Calculated properties

Task: estimate the HSE06 result for the (010) surface of In2AlNP2 in Imm2 (5.9 Å film).
Answer: electron affinity (EA) 4.3 eV

Q: What does PBEsol give for the (100) In3PAs2 surface in I-4m2 (4.3 Å thin film)?
A: The electron affinity (EA) is 3.7 eV.

Q: What does HSE06 give for the (010) MnOF2 surface in P21/c (9.8 Å thin film)?
A: The electron affinity (EA) is 5.8 eV.

Task: estimate the r²SCAN+D3(BJ) result for the (100) YSc4AlN6 surface in C2/m (14.2 Å thin film).
Answer: electron affinity (EA) 2.9 eV

Task: estimate the r²SCAN+D3(BJ) result for a sheet of VMoNbS6 in Cm (1-layer).
Answer: electron affinity (EA) 5.9 eV

Q: What does HSE06 give for the (010) Pb3SnS4 surface in P21/m (6.2 Å thin film)?
A: The electron affinity (EA) is 3.6 eV.

Q: What does r2SCAN give for the (110) surface of neptunium tetrachloride (NpCl4) in I41/amd (11.6 Å thin film) (remark: doubtful: the cell isn't fully relaxed)?
A: The electron affinity (EA) is 6.8 eV.

Q: What does HSE03 give for the (100) surface of Ta2AlO6 in P42/mnm (9.3 Å film)?
A: The electron affinity (EA) is 3.8 eV.

Task: estimate the PBEsol result for the (100) surface of MgAg2TiSe4 in I-4 (11.8 Å film).
Answer: electron affinity (EA) 4.7 eV

Q: What does HSE06 give for the (100) surface of barium trisulfide (BaS3) in Aea2 (3.4 Å thin film)?
A: The electron affinity (EA) is 2.6 eV.

Task: estimate the HSE03 result for the (0001) surface of americium(III) chloride (AmCl3) in P63/m (8.2 Å thin film) (remark: doubtful).
Answer: electron affinity (EA) 5.5 eV

Q: What does r²SCAN+D3(BJ) give for the (100) AuAsO4 surface in I-4 (15.1 Å thin film)?
A: The electron affinity (EA) is 6.2 eV.